DFT results

crystal	symmetry	functional	result
orthorhombic Ba₂BiSb	Amm2	r²SCAN+rVV10	interband imaginary permittivity ε″ at 3 eV 12; interband imaginary permittivity ε″ at 5 eV 6.5
La3Pd2Ag4	C2/m	r2SCAN	interband imaginary permittivity ε″ at 0.5 eV 70; interband imaginary permittivity ε″ at 0.75 eV 45; interband imaginary permittivity ε″ at 1 eV 34; interband imaginary permittivity ε″ at 1.25 eV 25; interband imaginary permittivity ε″ at 1.5 eV 18; interband imaginary permittivity ε″ at 2 eV 10
tetragonal NbPd₉Bi₂	P4/mmm	r2SCAN	interband imaginary permittivity ε″ at 3 eV 17; interband imaginary permittivity ε″ at 5 eV 7.9
orthorhombic Y₅ZrIr₆	Cmmm	r2SCAN	interband imaginary permittivity ε″ at 0.5 eV 74; interband imaginary permittivity ε″ at 0.75 eV 61; interband imaginary permittivity ε″ at 1 eV 42; interband imaginary permittivity ε″ at 1.25 eV 28; interband imaginary permittivity ε″ at 1.5 eV 19; interband imaginary permittivity ε″ at 2 eV 11